Simulation summary

Nb2TaC2 in P4/mbm by PET-OMat-S (machine-learned potential) => cell volume per atom 12 A^3/atom
GaAlTa8Ge2 in P422 by HSE06 => cell volume per atom 17 A^3/atom
MgB2C2 in Pnnm by AM05 => cell volume per atom 9 A^3/atom
In2YNaCl6 in R3 by r²SCAN+SOC => cell volume per atom 30 A^3/atom